compound; symmetry; system; method; magnetic moment [μB per atom]
(110) B2 neptunium arsenide surface; -; film thickness 7.3 Å; DFT-PBEsol; 2.0
Fe13Ge3; Pm-3m, cubic; -; DFT-PBEsol; 1.6
triuranium octoxide (U3O8); Cmmm, orthorhombic; (100) face, film thickness 3.5 Å; DFT-PBEsol; 0.2
FeIr3Zn2; Cmmm, orthorhombic; -; DFT-r2SCAN; 0.7